Compound, Symmetry, System, Functional, Result
SrTiIrIn, F-43m, -, PBEsol+DMFT, long-time d-shell moment in the paramagnet (maximum over sites) 0.077 μB; highest instantaneous on-site magnetic moment of the d electrons 1.695 μB
Mg2Hg2ZnS5, I-4m2, -, PBE0, theoretical minimum direct band gap 2.765 eV
Cl₄GeSi, "Pmn2₁, #31", "+3% biaxial strain in (100), no Poisson relaxation", mTASK, theoretical minimum direct band gap 3.236 eV
S₃Si₂Te, "C2, #5", -, PBEsol, hole effective mass m_h* harmonically averaged over directions 1.251 m₀; Voigt–Reuss–Hill shear modulus 16.20 GPa; E_VRH 39.60 GPa; maximum phonon frequency at Γ (simulation cell) 518.7 1/cm; mixing enthalpy with respect to I4̄2d SiS₂ and I4̄2d SiTe₂ 26.71 meV atom⁻¹; isotropic Poisson ratio (VRH) 0.222